crystal & symmetry & case & theory & volume [Å³ per atom] \\
\hline
ScRhGe (scandium rhodium germanide) & P$\bar{6}$2m & -0.8% uniaxial strain along [11-20] & hybrid DFT (HSE06) & 16.2 \\